Computed values

crystal & symmetry & case & functional & remark & result \\
\hline
non-crystalline In–Ga–Zn oxide with [In]:[Ga]:[Zn] = 3:2:1 & - & O atom (bonded to 3 In and 1 Zn at 1.92 to 2.44 Å), defect-free, quenched sample 4 & HSE06 on r2SCAN geometries & such values missed their lab check; a learned potential made the glass & ¹⁷O quadrupolar coupling constant C_Q -2.67 MHz \\
the gas-phase protolysis RhCl3 + CH3CH2OH → Rh(CH3CH2O)Cl2 + HCl & - & - & ωB97X-D3(BJ) & - & length of the new rhodium–oxygen bond in the first reaction product 1.79 Å; BO_Mayer(Rh–O) of the new bond in product 1 1.04; Hirshfeld charge of Rh in the first product 0.47 e; length of the newly formed H–Cl bond in the second product 1.28 Å; H-Cl Mayer BO (bond formed, product 2) 0.99 \\
clean Ru(0001) surface & - & band of the antisymmetric W-F stretch of F bonded to Ru and W (one mode per cell) at the reacting site after the step WF5* → WF4* + F* (earlier: WF6 dissociates at its bond to F), 1.0 nm² cell & r2SCAN+rVV10 & the product may have lower forms & average length of the stretching bonds 1.939 Å; Cartesian force constant of the bonded pair projected onto the bond axis 15.5 eV/Å² \\
MgO & Fm-3m & Ti on Mg's site next to a vacancy of O, charge +1, spin 1/2, about C2v symmetry, nucleus: Mg with 5 O at 2.06 to 2.10 Å, 4.23 Å from the atom with the most spin & DD-PBE0 on HSE06 geometries & the isotropic part lacks core polarization & isotropic HFCC of magnesium-25 3.07 MHz; b(²⁵Mg) = (A∥ − a)/2 0.17 MHz \\
a-GaZnO (Ga:Zn = 1:2) & - & O atom (bonded to 2 Ga and 2 Zn; 3.33 Å from the defect) at an O vacancy (charge +2; the missing O was bonded to 2 Ga and 1 Zn; nearest metals Zn at 2.8 Å, Ga at 2.9 Å, Ga at 3.0 Å, Zn at 3.0 Å and Ga at 3.3 Å) & DFT-r2SCAN & not checked against measurements; a learned potential made the glass; includes a lasting rearrangement of the glass; without the cell's charged background, about 0.2 eV higher per unit of positive charge; with the core hole its sign may differ & initial-state ΔBE(O 1s) vs. the O mean in the defect-free film 0.19 eV; change in the atom's initial-state O 1s binding energy on introducing the defect 0.04 eV \\
hydrogen interstitial (H_i) in a-In-Ga-Mg-O with In:Ga:Mg = 1:1:1 & - & 154-atom sample no. 2 & DD-PBE0 & a learned potential made the glass; the activation energy is too high, to judge by measurements on In-Ga-Zn oxides & percolation threshold energy for long-range hopping above the most stable site, charge state +1 1.11 eV \\
4H-carborundum & P63mc & beryllium-on-silicon substitution paired with a phosphorus-on-carbon substitution, 4H polytype, charge 0, spin 1/2, on the hexagonal site of Si and the quasi-cubic site of C, about C1 symmetry, nucleus: C with 4 Si at 1.88 to 1.90 Å, 3.27 Å from the atom with the most spin & DFT-HSE06 & - & ¹³C isotropic hyperfine parameter a_iso 6.03 MHz; ¹³C anisotropic hyperfine parameter b (A∥ = a + 2b) 3.95 MHz; spin density integrated over the atom's Voronoi cell 0.035 electrons; local s-channel spin population (PAW-sphere projection) 0.002 electrons; local p-channel spin population (PAW-sphere projection) 0.021 electrons \\
WF6 on the clean W-terminated WC(0001) surface & - & coverage 1.14 per nm², intact & r2SCAN+rVV10 & at best metastable, as a reacted form is lower in r2SCAN+rVV10 & net Bader charge of the adsorbate -1.20 e; change in work function on adsorption (ΔΦ) 0.71 eV \\
Si (elemental silicon) & - & gallium substitutional paired with manganese in an interstitial position, charge +1, spin 5/2, about C3v symmetry, nucleus: Si with 4 Si at 2.35 to 2.36 Å, 4.48 Å from the atom with the most spin, mean of 6 alike & DFT-HSE06 & - & spin density integrated over the atom's Voronoi cell 0.007 electrons; local s-channel spin population (PAW-sphere projection) 0.001 electrons; local p-channel spin population (PAW-sphere projection) 0.001 electrons; d-orbital spin population in the atom's PAW sphere 0.001 electrons \\
surface reaction SiCl2_ad → SiCl_ad + Cl_ad on Si-terminated Mo3Si(110) in the presence of 8.9 coadsorbed C per nm² & - & 1.35 nm² cell & r2SCAN+rVV10//rev-vdW-DF2 & the same calculation in rev-vdW-DF2 missed its lab check on clean surfaces' barriers; the saddle has no imaginary mode on a rigid slab; the surface itself rearranges; may include a further rebuilding of the surface; any barrier to entering the layer is left out & TS energy vs. gas-phase reactant -1.64 eV \\
gas-phase formation of Mo(NH2NH)I3 and HI from MoI4 and N2H4 by protonolysis & - & - & ωB97M-V//ωB97X-D3(BJ) & this method missed its lab check on transition metals' reaction enthalpies & enthalpy change of the reaction at 298 K -12.4 kJ mol⁻¹; reaction Gibbs energy ΔrG at 100 °C and 1 bar -14.1 kJ mol⁻¹; reaction Gibbs energy ΔrG at 200 °C and 1 bar -15.3 kJ mol⁻¹; reaction Gibbs energy ΔrG at 300 °C and 1 bar -16.8 kJ mol⁻¹; reaction Gibbs energy ΔrG at 400 °C and 1 bar -18.6 kJ mol⁻¹ \\
amorphous In-Ga oxide (In:Ga = 1:2) & - & O atom (bonded to 4 Ga; 2.56 Å from the defect) at interstitial H (charge +1; as a hydroxyl; nearest metals Ga at 2.3 Å, Ga at 2.5 Å, Ga at 2.6 Å, In at 2.8 Å and In at 2.9 Å) & LAK on r2SCAN geometries & such values missed their lab check; a learned potential made the glass & ¹⁷O quadrupolar coupling constant C_Q 2.34 MHz \\
TiN (titanium mononitride) & Fm-3m & substrate-free layer, 1.06 nm thick, parallel to the (100) plane, 5 atomic layers, with 5.6 N atoms/nm² adsorbed in an ordered layer on the top face, 300 K, current along [001] & PBEsol on rescaled r2SCAN geometries & not checked against measurements & ballistic conductance divided by width (Gb/W) 13.6 G₀/nm; ballistic conductance normalised to cross-sectional area 1.00 ×10¹⁵ S/m²; specific ballistic conductance (G/A) divided by its bulk value 0.883; conductivity ratio σ/σ_bulk assuming equal, constant relaxation times 0.715; ballistic conductance normalized to the clean-film value in the same crystallographic direction 0.837 \\
adsorbate-free anatase TiO2(001) & - & etch step *TiBr2 + HBr(g) → *TiBr2-Br + H (on 1 O), where Br is shared with Ti (HBr splitting its H-Br bond; once the site has reacted with 2 HBr), 1.28 nm² cell & transition-state theory on ωB97M-V//r2SCAN+rVV10 & not checked against measurements; the reference surface relaxed to a lower form; the surface is metastable, as it has a lower form & log10 of the rate per vacant site in s⁻¹ for barrier crossing from the gas phase, 1 Torr and 25 °C -11.8; log10 of the rate per vacant site in s⁻¹ for barrier crossing from the gas phase, 1 Torr and 250 °C -5.7; log10 of the rate per vacant site in s⁻¹ for barrier crossing from the gas phase, 1 Torr and 600 °C -2.3; log10 k (k in s⁻¹) at 25 °C, starting from the adsorbed state -6.5; log10 k (k in s⁻¹) at 250 °C, starting from the adsorbed state 1.4; log10 k (k in s⁻¹) at 600 °C, starting from the adsorbed state 5.6 \\
clean Mo(110) surface & - & band of the antisymmetric deformation of CH3 bonded to Mo and Si (the higher in wavenumber of 2 such; 2 modes per cell) at the reacting site after the step SiHMe3 → SiMe3* + H*, 1.1 nm² cell & r2SCAN+rVV10 & not checked against measurements; the product may have lower forms & infrared intensity per cell for polarization perpendicular to the surface 0.3 km/mol \\
cubic yttrium(III) oxide & Ia-3 & scandium-on-yttrium substitution, on the Y site with 6 O neighbours at a mean 2.28 Å, net spin 0 μB at charge 0 and 1 μB at charge -1 & DFT-r2SCAN & such values missed their lab check & lattice relaxation energy in charge state 0, starting from the relaxed structure of charge state -1 1.27 eV; electron–phonon coupling strength (Huang–Rhys factor) in charge state 0, from the geometry of charge state -1 34; ħΩ (charge 0, 0/-1 configuration coordinate) 33 meV; ħΩ (charge -1, 0/-1 configuration coordinate) 31 meV \\
reaction WCl5* + Si* → WCl4* + SiCl* on Si-terminated tetragonal WSi2(112) precovered with 14.5 Si per nm² & - & 1.24 nm² cell & r2SCAN+rVV10//rev-vdW-DF2 & the same calculation in rev-vdW-DF2 missed its lab check on clean surfaces' barriers; the barrier may be too high, as the path starts above the reactants' lowest state; the surface itself rearranges; the search may have missed a lower arrangement of the layer; the path may rise further; only an estimate, as no saddle converged; further bonds break past the saddle & ΔE‡ from the separately adsorbed reactants 2.14 eV \\
AlN (aluminium nitride) & - & molybdenum-on-aluminum substitution, charge +2, spin 1/2, about Cs symmetry, nucleus: Mo with 4 N at 1.88 to 1.95 Å, part of the defect and with the most spin & DFT-HSE06 & transition-metal guests' couplings missed their lab check; the orbital term is left out, and may be large & ⁹⁵Mo HFC tensor principal component closest to zero 41.0 MHz; principal value of A(⁹⁵Mo) second largest in magnitude 41.1 MHz; ⁹⁵Mo principal hyperfine coupling constant of largest magnitude 134 MHz; core-polarization contribution to the isotropic ⁹⁵Mo hyperfine constant 17.0 MHz \\
a-InGaZnO4 cooled at a rate of 3 × 10¹² K/s & - & Zn atom (bonded to 4 O at 1.89 to 2.01 Å), defect-free, quenched sample 6 & HSE06 on r2SCAN geometries & such values missed their lab check; a learned potential made the glass; the sign means little, as η is near 1 & C_Q(⁶⁷Zn) 17.2 MHz \\
Rh (metallic rhodium) & Fm-3m & H-O interstitial pair, 108-site supercell, 3.26 Å apart, sharing 1 host neighbour, H beside 6 Rh, O beside 4 Rh & DFT-r2SCAN & - & change in relaxation volume upon pair formation 0.1 Å3; maximum host-atom displacement 0.27 Å; QTAIM atomic charge q(H) -0.08 e; shortest hydrogen-rhodium distance 1.83 Å; QTAIM atomic charge q(O) -0.85 e; shortest oxygen-rhodium distance 1.91 Å \\
GaN (gallium(III) nitride) & - & sulfur-on-nitrogen substitution paired with a vacancy on the gallium sublattice, charge 0, spin 1, about C1 symmetry, nucleus: N with 3 Ga at 1.93 to 1.94 Å, with the most spin, mean of 2 alike & DFT-HSE06 & - & local p-channel spin population (PAW-sphere projection) 0.545 electrons \\
a-InZnO (In:Zn = 2:1) & - & nearest metal to an H on metal at an O vacancy holding two H (charge +2) & LAK ΔSCF on r2SCAN geometries & not checked against measurements; a learned potential made the glass; some sites include a lasting rearrangement of the glass & 1σ spread of the In 3d core-level binding-energy shift over 6 sites where that atom is In 0.25 eV \\
transition structure for formation of AlH3 and SiH3F via gas-phase ligand exchange of AlH2F with SiH4 & - & singlet path & ωB97X-D3(BJ) & - & imaginary frequency magnitude 306 cm-1; r_Al–Si (extra reactant–reactant bond) 2.77 Å; MBO(Al–Si) for the additional bond between reactants 1 and 2 0.20; Hirshfeld charge of the first reactant fragment -0.02 e \\
a shorted capacitor of polar (Pca21) Hf0.5Zr0.5O2 (111) between Ru(0001) electrodes & - & 6 cation planes thick, ordered alloy, hcp Ru strained to fit the film, abrupt single-domain model, polarization counted from cubic fluorite, with Sc in place of all the outermost cations and 1/2 O removed for each outermost cation at its top interface & TASK on r2SCAN+rVV10 geometries & not checked against measurements; such voltages were far off in lab checks, mostly with the wrong sign & built-in voltage Vbi (top minus bottom electron barrier, D = 0) 0.25 V \\
transition state of the gas-phase ligand exchange MoCp2Cl2 + AlH3 → MoHCpCl2 + AlH2Cp & - & triplet path, step 1 of 2 & ωB97X-D3(BJ) & - & length of the Mo–C bond that is cleaved in the reaction 2.30 Å; Mayer bond order (MBO) of the Mo–C bond cleaved during the reaction 0.88; length of the Al–H bond that is cleaved in the reaction 1.67 Å; Mayer bond order (MBO) of the Al–H bond cleaved during the reaction 0.43; Mo–H distance (bond formed in the reaction) 1.76 Å; Mo–H Mayer BO (bond made in the reaction) 0.50 \\
one cobalt atom on an unsupported 1H-MoSe2 monolayer with two neighbouring columns of selenium removed & - & at the transition state for passing through & r2SCAN+rVV10 & the path didn't fully converge & Hirshfeld atomic spin moment, Co 1.99 μB \\
amorphous In2O3 & - & In atom (bonded to 6 O; 2.72 Å from the defect) at interstitial H (charge -1; as a hydroxyl; nearest metals In at 2.5 Å, In at 2.7 Å, In at 2.9 Å, In at 2.9 Å and In at 3.1 Å) & LAK on r2SCAN geometries & such values missed their lab check, which had only other elements; a learned potential made the glass; the structure isn't a minimum in HSE06; it may ionize in a larger cell; metals trap two of the electrons, and in HSE06 such forms are almost never as stable as charge +1 & ¹¹⁵In C_Q -207 MHz \\
the reaction PtCl2(CO)2* + H* → PtCl(CO)2* + HCl* on Si-terminated PtSi(011) (axes b < a < c) precovered with 2.5 H per nm² & - & 1.58 nm² cell & r2SCAN+rVV10//rev-vdW-DF2 & the same calculation in rev-vdW-DF2 missed its lab check on clean surfaces' barriers; the barrier may be too high, as the path starts above the reactants' lowest state; the clean surface's value is doubtful & transition-state destabilization relative to the clean surface, both energies referenced to the gas (positive = less stable) 0.02 eV \\
HfZrO4 (hafnium zirconate) & Pc & magnesium-on-hafnium substitution paired with a tantalum-on-hafnium substitution, polar orthorhombic phase, Hf and Zr in alternate (001) planes, charge -2, spin 1/2, about C1 symmetry, nucleus: O with 1 Ta at 2.12 Å, 2 Zr at 2.15 to 2.23 Å and 1 Hf at 2.25 Å, 2.12 Å from the atom with the most spin & DD-PBE0 on HSE06 geometries & - & ¹⁷O hyperfine coupling (Axx + Ayy + Azz)/3 1.13 MHz; A_dip(¹⁷O) (A∥ = A_iso + 2A_dip) -3.46 MHz; e²qQ/h for ¹⁷O 0.87 MHz; spin density integrated over the atom's Voronoi cell 0.040 electrons \\
substitutional N on the O site in amorphous Ga-Zn-O (Ga:Zn = 5:1) & - & mean over sites & DD-PBE0 & a learned potential made the glass; not checked against measurements, and a related check on crystals missed & (1+/1-) level's depth below the conduction band minimum 2.13 eV; (1+/1-) level relative to the valence band maximum 2.61 eV \\
AlCl3* → AlCl2* + Cl* over Al-terminated RuAl(100) in the presence of 2.5 acetylacetonate (acac) per nm² & - & 1.61 nm² cell, acac: acetylacetonate & harmonic transition-state theory on rev-vdW-DF2 & this method missed its lab check on clean surfaces' barriers; the saddle has no imaginary mode on a rigid slab; may be too fast, as any rise to the separated fragments isn't counted & log10(k1/s⁻¹), forward step, T = 200 °C 4.5; log10(k1/s⁻¹), forward step, T = 300 °C 5.9; log10(k1/s⁻¹), forward step, T = 400 °C 6.9 \\
vapor-phase conversion of BCl3 and GeH3 into BCl2 and GeH3Cl by an abstraction mechanism & - & - & transition-state theory with Eckart tunneling on CCSD(T)//ωB97X-D3(BJ) & this method's rates of abstraction were about tenfold off measurements; its basis overbinds saddles with such heavy atoms, so the barrier is probably too low & log₁₀ of the second-order rate constant (cm³ molecule⁻¹ s⁻¹) in the infinite-pressure limit at 100 °C -26.8; log₁₀ of the second-order rate constant (cm³ molecule⁻¹ s⁻¹) in the infinite-pressure limit at 200 °C -23.9; log₁₀ of the second-order rate constant (cm³ molecule⁻¹ s⁻¹) in the infinite-pressure limit at 300 °C -22.0; log₁₀ of the second-order rate constant (cm³ molecule⁻¹ s⁻¹) in the infinite-pressure limit at 400 °C -20.6 \\